DFT results

Within DFT (LDA), the (001) facet of Fe4 Ge6 Hf1 (space group I-42m) (13.0 Å film) is found to have a work function Φ of 5.21 eV.